Computed values

optB88-vdW//rev-vdW-DF2 gives CH2CH2OH adsorbed on Ru(0001) precovered with 1.3 dmpd per nm² (1.59 nm² cell, dmpd: 2,4-dimethylpentadienyl) (remark: the same calculation in rev-vdW-DF2 missed its lab check on clean surfaces; the clean surface's cell may differ in width) a change in adsorbate binding energy from the clean surface (positive = weakened, negative = strengthened) of 0.06 eV.
PBE0-D3(BJ) on r2SCAN+rVV10 geometries predicts that the reaction Zr-O + H2 → Zr-H + H-O of one molecule with one Zr-O bond in vitreous Zr2Al2O7 (single site chosen for a low-energy product: bond length 2 Å, Zr under attack bound to 6 O, departing O bound to 3 Zr with angles of 103° and 126° to that bond) (remark: the same calculation in r2SCAN+rVV10 missed its lab check on reaction energies; a learned potential made the glass; other bonds change too; the search is unsure in glasses with a metal; the attacked bond doesn't fully break) has an overall reaction energy from the free gas molecule and guest-free glass to the product (negative if downhill) of 0.40 eV.